DFT results

We ran r2SCAN molecular dynamics on the recoil ejection of Hf from the surface of initially bare monoclinic HfO2(-111), then modified (added HF: 0.8 per nm²) (kick along the outward normal to the Hf atom, which has 6 Hf-O and 1 Hf-F bonds to the surface and lies 1.71 Å below the highest atom, 1.31 nm² cell at 0 K, one trajectory after a recoil of 25.3 eV, the departing fragment being the kicked atoms with any ligands that hung on them, less any that have broken away) and found that its Δz_frag at t = 113.43 fs is 3.51 Å, its Δz_frag at t = 146.25 fs is 4.02 Å, its Δz_frag at t = 177.22 fs is 4.51 Å, its Δz_frag at t = 206.95 fs is 5.02 Å and its Δz_frag at t = 241.94 fs is 5.50 Å. We ran r2SCAN molecular dynamics on the recoil ejection of Si from the surface of α-cristobalite SiO2(101) with 4.9 Si-H per nm² (kick along the outward normal to the Si atom, which has 4 Si-O bonds to the surface and lies 2.36 Å below the highest atom, 1.63 nm² cell at 0 K, one trajectory after a recoil of 30.41 eV, the departing fragment being the kicked atoms with any ligands that hung on them, less any that have broken away) and found that its Δz_frag at t = 3.82 fs is 0.54 Å, its Δz_frag at t = 8.07 fs is 1.07 Å, its Δz_frag at t = 11.82 fs is 1.50 Å, its Δz_frag at t = 16.7 fs is 2.01 Å, its Δz_frag at t = 22.28 fs is 2.53 Å and its Δz_frag at t = 28.88 fs is 3.05 Å. When the recoil ejection of AlF from the surface of initially bare α-Al2O3(0001), then modified (O replaced by 2 F: 5.1 per nm²) (kick along the outward normal to the group AlF as a whole, which has 2 Al-O and 2 Al-F bonds to the surface and whose Al lies 1.15 Å below the highest atom, 1.37 nm² cell at 0 K, one trajectory after a recoil of 7.644 eV, the departing fragment being the kicked atoms with any ligands that hung on them, less any that have broken away) is calculated with r2SCAN molecular dynamics (remark: may be off, as the trajectory didn't conserve energy well), the Δz_frag at t = 9.29 fs is 0.51 Å, the Δz_frag at t = 21.17 fs is 1.04 Å, the Δz_frag at t = 35.74 fs is 1.51 Å, the Δz_frag at t = 63.8 fs is 2.04 Å, the Δz_frag at t = 102.75 fs is 2.52 Å and the Δz_frag at t = 141.75 fs is 3.01 Å.